{"compound": "bare Ge(100), with buckled dimers (p(2×2))", "system": "Sn atom (bonded to 4 N) of intact adsorbed Sn(NMe2)4, coverage 0.78 per nm²", "method": "r2SCAN on r2SCAN+rVV10 geometries", "remark": "at best metastable, as a reacted form is lower", "ground-state Bader charge of Sn [e]": 1.87}